Simulation summary

Formula & Space group & Case & Theory & Remark & Result \\
\hline
PdF3 & R-3c & - & optB88-vdW//rev-vdW-DF2 & not checked against measurements; counts from a falsely ferromagnetic state of an element; open d shells are described poorly without a U & harmonic formation free energy at 200 °C relative to solid Pd and gaseous F₂ at 1 bar -1.090 eV/atom; harmonic formation free energy at 300 °C relative to solid Pd and gaseous F₂ at 1 bar -1.032 eV/atom; harmonic formation free energy at 400 °C relative to solid Pd and gaseous F₂ at 1 bar -0.974 eV/atom \\
rutile polymorph of TiO₂ & - & (111) epilayer with -1% strain along both in-plane directions, space group C2/m, axes as in undistorted rutile, ordered a ≤ b & PBEsol on r²SCAN+rVV10 geometries & not checked against measurements & site-averaged aa component of the Ti Born effective charge tensor 6.36 e; bb component of the Born effective charge tensor averaged over Ti sites 6.36 e; mean Born effective charge Z*cc of Ti 7.60 e; site-averaged aa component of the O Born effective charge tensor -3.18 e; bb component of the Born effective charge tensor averaged over O sites -3.18 e; mean Born effective charge Z*cc of O -3.80 e \\